First-principles data

* Al2Ru (I4/mmm, No. 139), Be at the Al position, 1/18 substitution: mBEEF energy of substitution 0.83 eV
* Ni3CuSr2Sb4 (C222, No. 21), Pt at the Ni position (5-fold site), 1/9 substitution: MS1 (remark: doubtful: it includes the strain energy of another functional's geometry) energy of substitution -0.75 eV
* CaTaAs2 (R-3m), Sr substituting for Ca, 1 in 7: DFT-HSE06 energy of substitution 0.16 eV
* NbTiK2O6 (P4mm, No. 99), Mn at the Ti position, 1/4 substitution: DFT-PBEsol (remark: doubtful) energy of substitution 3.68 eV
* AgPbAsS3 (P21/c), P substituting for S (3-fold site), 1 in 12: DFT (LDA) (remark: doubtful: it includes the strain energy of another functional's geometry) energy of substitution 1.52 eV
* GaIr7 (Fm-3m, No. 225), Zn at the Ga position, 1/4 substitution: DFT-HSE06 energy of substitution 0.52 eV
* ZrSnCl6 (R-3, No. 148), Al at the Sn position, 1/4 substitution: DFT-HSE06 (remark: doubtful: it includes the strain energy of another functional's geometry) energy of substitution -0.41 eV
* Ti3SiO8 (Pm, No. 6), vanadium at the Ti position (site 3 of 3), 1/6 substitution: DFT-PBEsol energy of substitution 2.63 eV
* AuLaS2 (Pnnm, No. 58), Cl at the S position, 1/16 substitution: DFT-r2SCAN energy of substitution 0.82 eV
* Ca2AgAl7 (P4mm), Pb substituting for Ag, 1 in 4: DFT-HSE06 (remark: doubtful) energy of substitution 1.03 eV
* Al3InSc12 (P4/mmm, No. 123), Tl at the Al position (site 2 of 2), 1/6 substitution: r2SCAN+SOC (remark: doubtful: it includes the strain energy of another functional's geometry) energy of substitution 0.00 eV
* PdLaMg2 (Cmcm, No. 63), Cd at the Mg position, 1/12 substitution: DFT-r2SCAN energy of substitution -0.25 eV
* Ge5Si3C6 (Cm), As substituting for Si (site 3 of 3), 1 in 9: r2SCAN+SOC (remark: doubtful: it includes the strain energy of another functional's geometry) energy of substitution 2.18 eV
* Hf5AgSn3 (P63/mcm), Ti substituting for Hf (7-fold site), 1 in 20: PET-OMat-S (machine-learned potential) energy of substitution 0.09 eV
* Al4Hf2ZrC6 (R3m), Si substituting for C (site 2 of 6), 1 in 24: r2SCAN+SOC (remark: doubtful: it includes the strain energy of another functional's geometry) energy of substitution 3.69 eV
* β-indium(II) selenide, Sc at the In position, 1/16 substitution: vdW-DF2 (remark: doubtful: it includes the strain energy of another functional's geometry) energy of substitution -2.07 eV
* zircon lutetium vanadate, H at the O position, 1/24 substitution: r2SCAN+D3(BJ) energy of substitution 4.76 eV
* Bi2ZrHf3As2 (P3m1, No. 156), Pb at the As position (next to 6 Hf), 1/8 substitution: DFT-HSE06 energy of substitution 2.90 eV
* Al4InP2As3 (I-4m2, No. 119), Cd at the In position, 1/5 substitution: DFT-r2SCAN energy of substitution 1.10 eV
* La4Si2Sb (I-42d), Cu substituting for Si, 1 in 8: DFT-r2SCAN energy of substitution 1.90 eV
* theta-TaN (P-6m2), Ni substituting for Ta, 1 in 18: MACE-MPA-0 (machine-learned potential) energy of substitution 2.70 eV
* In7P5As2 (I-4m2, No. 119), Zn at the In position (site 2 of 4), 1/14 substitution: r2SCAN+rVV10 energy of substitution 0.81 eV
* wadsleyite (Mg2SiO4) (Imma), Bi substituting for Si, 1 in 4: TPSS (remark: doubtful: it includes the strain energy of another functional's geometry) energy of substitution 7.16 eV
* Al3GaSc2N6 (P4mm, No. 99), Pb at the Al position (site 3 of 3), 1/12 substitution: AM05 (remark: doubtful: it includes the strain energy of another functional's geometry) energy of substitution 6.46 eV